Simulation summary

| crystal | symmetry | functional | result |
|---|---|---|---|
| orthorhombic TiNi₄Si | Cmmm, #65 | r²SCAN | crystal density 7.22 g/cm^3; energy relative to competing phases 135 meV per atom; cohesive energy (E_coh) 5.09 eV per atom; DOS at the Fermi level 0.70 per eV per atom |
| LiEu2Ir | Fm-3m | r²SCAN | crystal density 9.13 g/cm^3; energy relative to competing phases 49 meV per atom; cohesive energy (E_coh) 3.55 eV per atom; DOS at the Fermi level 1.08 per eV per atom |
| tetragonal GdSc₂GaAl | P4₂nm, #102 | r²SCAN | crystal density 5.11 g/cm^3; energy relative to competing phases 70 meV per atom; cohesive energy (E_coh) 4.16 eV per atom; DOS at the Fermi level 0.82 per eV per atom |
| KFe2S2 | I4/mmm | r2SCAN+rVV10 | crystal density 3.78 g/cm^3; energy relative to competing phases 19 meV per atom; cohesive energy (E_coh) 4.21 eV per atom |
| LuMnO3 | Pnma | r2SCAN+U | crystal density 8.38 g/cm^3; energy relative to competing phases 34 meV per atom |
| orthorhombic CsAu₃O₂ | Cmcm, #63 | r2SCAN+rVV10 | crystal density 9.51 g/cm^3; cohesive energy (E_coh) 3.40 eV per atom |
| trigonal LiTl₂ScF₆ | P3̄m1, #164 | r²SCAN | crystal density 5.94 g/cm^3; energy relative to competing phases 61 meV per atom; cohesive energy (E_coh) 4.57 eV per atom |
| rhombohedral Nb₃WB₂C₃ | R3m, #160 | r²SCAN | crystal density 9.29 g/cm^3; cohesive energy (E_coh) 7.46 eV per atom; DOS at the Fermi level 0.27 per eV per atom |
| tetragonal ordered LaSb₀.₅As₀.₅ | I4₁/amd, #141 | r²SCAN | crystal density 6.04 g/cm^3; energy relative to competing phases 32 meV per atom; cohesive energy (E_coh) 4.97 eV per atom; DOS at the Fermi level 0.03 per eV per atom |
| tetragonal Rb₄(O₂)Br₂ | I4/mmm, #139 | r2SCAN+rVV10 | crystal density 3.48 g/cm^3; energy relative to competing phases 13 meV per atom; cohesive energy (E_coh) 3.07 eV per atom |
| (H3O)H2SO4(HSO4)·H2O | P1 | r²SCAN | crystal density 1.89 g/cm^3; energy relative to competing phases 21 meV per atom; cohesive energy (E_coh) 3.81 eV per atom |
| hexagonal K₂RuO₄ (potassium ruthenate) | P6̄2m, #189 | r²SCAN | crystal density 3.69 g/cm^3; energy relative to competing phases 36 meV per atom; cohesive energy (E_coh) 4.24 eV per atom |